Calculated properties

| compound | space group | functional | lightness (L*) | CIELAB a* | CIELAB b* | colour coordinate C* (CIELAB) |
|---|---|---|---|---|---|---|
| Cu2Au4Zn5 | P2/m | r²SCAN | 85 | -1 | 2 | 2 |
| Sn4Au3PdSr2 | P-4m2, no. 115 | r²SCAN | 76 | 5 | 5 | 7 |
| Ta2Pd3Pt4 | C2/m | r²SCAN | 79 | 0.00 | 1 | 1 |
| Fe4ZrYSi4 | P4/mmm, no. 123 | r²SCAN | 75 | 0.00 | 6 | 6 |
| IrNi2Ba | R-3m, no. 166 | r²SCAN | 80 | 1 | 2 | 2 |
| CoSc3C4 | Immm, no. 71 | r²SCAN | 72 | 1 | 3 | 3 |
| Ga4PtRh3La2 | P-4m2, no. 115 | r²SCAN | 78 | -4 | -1 | 4 |
| La2NiSb2 | P63/mmc | r²SCAN+rVV10 | 69 | 6 | 2 | 6 |